Computed values

crystal; symmetry; system; theory; result
tetragonal MgAl₂Te₄; I4̄, no. 82; -; r²SCAN+rVV10; compression modulus 32 GPa
trigonal calcium carbonate (CaCO₃); P321, no. 150; -; r2SCAN; "2p-projected electron count per C site in the occupied bands 1.4; barycentre of the filled part of the C 2p band referenced to the valence band edge E_v -5.85 eV; 2p-projected electron count per O site in the occupied bands 4.9; barycentre of the filled part of the O 2p band referenced to the valence band edge E_v -2.99 eV"
tetragonal NiPd₄Al₅; P4/mmm, no. 123; -; r2SCAN; "shear modulus 63.6 GPa; Young modulus 170 GPa; Poisson coefficient 0.34; D_calc 7.49 g/cm³; inverse volume compressibility 173 GPa; Ranganathan–Ostoja-Starzewski anisotropy index 1.5"
Hf2Pt9In; P4/mmm; -; r2SCAN; "5p-projected electron count per In site in the occupied bands 2.1; In 5p-band center vs. E_F (occupied states) -4.75 eV"
Sr2Ga3Al4Si; P-4m2; -; r2SCAN; "first-neighbor distance r(Ga–Al) 2.55 Å; first-neighbor distance r(Al–Si) 2.59 Å; first-neighbor distance r(Sr–Al) 3.40 Å"
triclinic C₁₆H₇CuN₉; P1̄, no. 2; -; r²SCAN+rVV10; magnetic polarization J 0.031 T
trigonal CsRbNpF₆; P3̄1c, no. 163; -; r²SCAN+U; magnetic polarization J 0.16 T
NiPdIn2; Fm-3m; -; r2SCAN; "mean Bader atomic volume of nickel 14.3 Å^3; mean Bader atomic volume of palladium 18.2 Å^3; mean Bader atomic volume of indium 16.5 Å^3"
tetragonal La₂Au₄SnGe₃; P4̄m2, no. 115; -; r2SCAN; "R at λ = 450 nm 52 %; R at λ = 550 nm 54 %; R at λ = 633 nm 54 %; R at λ = 650 nm 54 %"
cubic TiCuAuZn; F4̄3m, no. 216; recoil-free γ-ray resonance absorption by gold-197; r2SCAN; gold quadrupole splitting Δ 0.00 mm/s
tetragonal Ni₄FeS₄; I4̄2m, no. 121; -; r2SCAN; total magnetic moment per atom 0.01 μB per atom
trigonal Tl₃Zn₂PdF₉; P3̄m1, no. 164; -; r2SCAN; "average QTAIM charge of Tl 0.89 e; average QTAIM charge of Zn 1.52 e; average QTAIM charge of Pd 1.29 e; average QTAIM charge of F -0.78 e"